DFT results

CH_Se in free-standing monolayer 1T-HfSe₂ | dielectric-dependent range-separated hybrid r2SCAN (remark: depends on the cell's size; such values missed their lab check) | donor level (0/+) above E_v 0.29 eV | donor level (0/+) below E_c 1.76 eV | absolute (+1/0) transition level (vacuum level = 0) -6.20 eV
Zn4SeS3 (space group P-43m), Pt on Zn's site, an ordered alloy | DD-RSH-CAM (remark: spin-orbit coupling matters here, and is left out; less sure for a partly filled d or f shell) | donor level (0/+) above E_v 0.98 eV | donor level (0/+) below E_c 2.73 eV | acceptor level (-/0) above E_v 2.16 eV | acceptor level (-/0) below E_c 1.55 eV | double acceptor level (2-/-) above E_v 3.24 eV | double acceptor level (2-/-) below E_c 0.47 eV